- gallium nitride, Mn(Ga)-Li(Ga) pair, charge -1, Cs symmetry, local vibrational mode: the 2nd highest of 7, in a phonon gap: r2SCAN meta-GGA fraction of the mode's kinetic energy localized on the defect's Li atom 0.37, modal KE fraction (N neighbour, 2.00 Å from defect Li) 0.14, modal KE fraction (N neighbour, 1.99 Å from defect Li) 0.10, modal KE fraction (N neighbour, 2.02 Å from defect Li) 0.05, vibration angle of the defect's Li atom with respect to the c-axis 28 °
- gallium arsenide, O(As)-Ga(As) pair, charge -1, Cs symmetry, local vibrational mode: the highest of 2 found about its light atoms: r2SCAN meta-GGA fraction of the mode's kinetic energy localized on the defect's O atom 0.92, fraction of the mode's kinetic energy on a Ga atom 2.02 Å from the defect's O atom 0.03, angle of the mode eigenvector to a ⟨111⟩ axis at the defect's oxygen atom 18 °
- gallium phosphide, Be(Ga), charge -1, Td symmetry, local vibrational mode: the 2nd highest of 3, mostly of atoms other than the defect's Be, in a phonon gap: r2SCAN meta-GGA kinetic energy fraction of the mode localised on the largest contributor of the 4 P neighbours at 2.22 Å from the defect Be 0.17, 2nd highest kinetic energy distribution (KED) fraction among the 4 phosphorus atoms 2.22 Å from the defect's beryllium 0.13, squared amplitude of the normalised mass-weighted eigenvector on a P atom 2.22 Å from the defect Be, 3rd largest of 4 such values 0.12, mode KE fraction on one P at 2.22 Å from defect Be (4th highest of 4 values) 0.09
- theta-alumina, H(i)-N(O) pair, charge 0, at a 3-fold site of O, Cs symmetry, local vibrational mode: the 2nd highest of 2, a bend or wag of H across its bond to N: r2SCAN meta-GGA (remark: may lie within the host's longitudinal optical band) fraction of the mode's kinetic energy localized on the defect's H atom 0.72, fraction of the mode's kinetic energy localized on the defect's N atom 0.15, modal KE fraction (Al neighbour, 1.82 Å from defect N) 0.02
- hexagonal La2O3 in P-3m1, interstitial H next to interstitial O, charge -1, at a 6-fold site of O, C2h symmetry, local vibrational mode: the 4th highest of 5: r2SCAN meta-GGA (remark: the structure may be metastable in r2SCAN) modal KE fraction (O neighbour, 1.17 Å from defect H) 0.50, fraction of the mode's kinetic energy localized on the defect's O atom 0.49, vibration angle of the defect's O atom with respect to the c-axis 77 °
- 2H-molybdenum disulfide, Ti(Mo)-N(S) pair, 2H polytype, at the measured lattice, charge -1, Cs symmetry, local vibrational mode: the 4th highest of 5, mostly of atoms other than the defect's N, in a phonon gap: r2SCAN meta-GGA fraction of the mode's kinetic energy on a Ti atom 1.96 Å from the defect's N atom 0.25, normalized kinetic energy distribution (KED) weight of the S atom contributing most to the mode out of 3 nearby 0.15, modal KE fraction (nearby S, 2nd highest value of 3) 0.13, fraction of the mode's kinetic energy on a nearby S atom (3rd largest contribution among 3 such atoms) 0.13, fraction of the mode's kinetic energy localized on the defect's N atom 0.06
- monoclinic zirconia, N(O)-Ga(Zr) pair, charge +4, at a 3-fold site of O, C1 symmetry, local vibrational mode: the 2nd highest of 3, mainly a stretch of O-N: r2SCAN meta-GGA (remark: the structure may be metastable in r2SCAN) fraction of the mode's kinetic energy localized on the defect's N atom 0.62, modal KE fraction (O neighbour, 1.26 Å from defect N) 0.37
- HfZrO4 in Pc, N on O's site next to Si on Hf's site, polar orthorhombic phase, Hf and Zr in alternate (001) planes, charge +3, at a 3-fold site of O, C1 symmetry, local vibrational mode: the highest of 2: r2SCAN meta-GGA fraction of the mode's kinetic energy localized on the defect's N atom 0.62, modal KE fraction (O neighbour, 1.47 Å from defect N) 0.16, modal KE fraction (O neighbour, 1.46 Å from defect N) 0.15, fraction of the mode's kinetic energy localized on the defect's Si atom 0.06
- hafnium oxide in Pca21, No. 29, N(O)-C(O) pair, charge -1, at a 4-fold site of O, C1 symmetry, local vibrational mode: the only one, mainly a stretch of Hf-C: r2SCAN meta-GGA (remark: may lie within the host's longitudinal optical band) fraction of the mode's kinetic energy localized on the defect's C atom 0.43, fraction of the mode's kinetic energy localized on the defect's N atom 0.18, fraction of the mode's kinetic energy on a nearby O atom 0.11, modal KE fraction (O neighbour, 2.63 Å from defect C) 0.04
- 2H-tungsten diselenide in P63/mmc, No. 194, N(Se), 2H polytype, at the measured lattice, charge 0, C3v symmetry, local vibrational mode: the highest of 3: r2SCAN meta-GGA fraction of the mode's kinetic energy localized on the defect's N atom 0.94, vibration angle of the defect's N atom with respect to the c-axis 10 °
- indium phosphide, Si(In), charge +1, Td symmetry, local vibrational mode: the highest of 2 found about its light atoms, 3-fold degenerate: r2SCAN meta-GGA (remark: further local modes may be missing) fraction of the mode's kinetic energy localized on the defect's Si atom 0.59, kinetic energy fraction of the mode localised on the largest contributor of the 4 P neighbours at 2.31 Å from the defect Si 0.10, 2nd highest kinetic energy distribution (KED) fraction among the 4 phosphorus atoms 2.31 Å from the defect's silicon 0.10, squared amplitude of the normalised mass-weighted eigenvector on a P atom 2.31 Å from the defect Si, 3rd largest of 4 such values 0.10, mode KE fraction on one P at 2.31 Å from defect Si (4th highest of 4 values) 0.10
- wurtzite ZnO in P63mc, N on O's site next to Na on Zn's site, charge +2, C1 symmetry, local vibrational mode: the highest of 2, mainly a stretch of O-N: r2SCAN meta-GGA fraction of the mode's kinetic energy localized on the defect's N atom 0.54, modal KE fraction (O neighbour, 1.26 Å from defect N) 0.46, vibration angle of the defect's N atom with respect to the c-axis 63 °
- 4H-silicon carbide, N(i)-Si(C) pair, 4H polytype, charge +1, C1 symmetry, local vibrational mode: the 4th highest of 5, mostly of atoms other than the defect's N and Si, in a phonon gap: r2SCAN meta-GGA fraction of the mode's kinetic energy on a C atom 2.10 Å from the defect's Si atom 0.60, fraction of the mode's kinetic energy on a Si atom 1.69 Å from the defect's N atom 0.05, fraction of the mode's kinetic energy localized on the defect's Si atom 0.04
- carbon in Fd-3m, No. 227, O(C)-Al(C) pair, charge -2, C1 symmetry, local vibrational mode: the only one, mainly a stretch of C-O: r2SCAN meta-GGA fraction of the mode's kinetic energy on a C atom 1.28 Å from the defect's O atom 0.48, fraction of the mode's kinetic energy localized on the defect's O atom 0.47, angle of the mode eigenvector to a ⟨111⟩ axis at the defect's oxygen atom 7 °